Calculated properties

At the r2SCAN+rVV10 level, t-phase HfO2 (P42/nmc) with 3.12% Ba (cation-site basis) and 1.56% compensating O vacancies (O-site basis) (coherent with the (001) plane of the polar phase at +1% biaxial strain, in its own most stable orientation, one SQS supercell (Hf31BaO63)) (remark: the tetragonal cell is distorted, and is tetragonal only on average) shows an effective coordination number of Ba of 8.1, a mean bond length of Ba of 2.647 Å, an effective coordination number of Hf of 6.5, a mean bond length of Hf of 2.134 Å, an effective coordination number of O of 3.2 and a mean bond length of O of 2.138 Å.